MgCdHg3S5 [Imm2], (100) surface, 8.3 Å film; r2SCAN; surface energy: 0.4 J/m2